Formula & Case & Theory & Remark & Result \\
\hline
6-atom iridium nucleus on the clean AlN(10-10) surface & lowest-energy isomer identified, without surface reaction & rev-vdW-DF2 & the same calculation in r2SCAN+rVV10 missed its lab check; a larger cell may hold a lower, longer shape; the flat form isn't level & energy released per atom when isolated adatoms aggregate into the cluster (positive if exothermic) 1.89 eV; E_(N−1) + E1 − EN (adsorbed clusters and isolated adatom) 3.00 eV; excess energy per atom relative to the bulk metal 1.78 eV; per-atom atomisation energy of the adsorbed cluster into gas-phase atoms, leaving the clean slab 5.93 eV; splitting energy into 4-atom + 2-atom adsorbed clusters 3.05 eV; splitting energy into 3-atom + 3-atom adsorbed clusters 2.48 eV \\
polar orthorhombic ZrO2 (space group 29) with cation-site Mg at 3.12% and compensating O vacancies on 1.56% of the O sublattice & (001) film, equibiaxial strain 0%, one SQS realization, cell contents Zr31MgO63 & GGA-PBEsol & not checked against measurements & a-axis lattice parameter 5.248 angstrom; b-axis lattice parameter 5.049 angstrom; cell length c 5.081 angstrom \\